Calculated properties

Crystal  Symmetry  Method  Remark  Energy of mixing from CaCu3Ge4O12 and CaCu3Si4O12 in the Im-3 structure [meV/atom]
rhombohedral CaCu3Si3GeO12  R-3, no. 148  PBEsol+U  doubtful: it includes the strain energy of another functional's geometry  8.338